Within r2SCAN meta-GGA, Mn on the Sc site at the Σ5 (310)[001] symmetric tilt grain boundary of L1_2 Al₃Sc (with 1.89 solute atoms per square nanometre) is found to have a minimum Mn-Al distance of 2.69 Å, an expansion normal to the boundary relative to the clean boundary of -0.13 Å and a Mn dopant magnetic moment of 3.36 μ_B.
Within r2SCAN meta-GGA, the CsCl-type NiAl Σ3 (112)[1-10] symmetric tilt boundary with Mn replacing Ni (with 2.49 solute atoms per square nanometre) is found to have a minimum Mn-Al distance of 2.48 Å, a minimum Mn-Ni distance of 2.79 Å, a q_Bader(Mn solute) of -0.68 e, an expansion normal to the boundary relative to the clean boundary of 0.06 Å and a Mn dopant magnetic moment of 3.18 μ_B.